First-principles data

Formula; Symmetry; Functional; Mean nearest-neighbour (NN) distance of palladium for a coordination number of 6 [Å]; Mean nearest-neighbour (NN) distance of platinum for a coordination number of 6 [Å]
Fe2PdPtTe8; C2/m, No. 12; DFT-PBEsol; 2.688; 2.682
Ba3Pd2PtMn3Ga3; Cm, No. 8; DFT-r2SCAN; 2.644; 2.638
Mn2PdPtTe8; C2/m, No. 12; DFT-PBEsol; 2.690; 2.683